Computed values

[DFT (r2SCAN)] vanadyl arsenate (VAsO₅) in P1, triclinic: E_f = -1.67 eV per atom
[DFT (r2SCAN)] Ba₂Ge₂Bi in C2/m, monoclinic: E_f = -0.73 eV per atom
[DFT (r2SCAN)] Y₃Fe₄Ge₂Si₄ in Cmmm, orthorhombic: E_f = -0.56 eV per atom
[DFT (r2SCAN)] B₅C₃₈N₅ in Cm, monoclinic: E_f = -0.24 eV per atom